We ran HSE06 on BaZn8S9 (space group P-4m2) and found that its calculated lowest direct bandgap is 2.59 eV.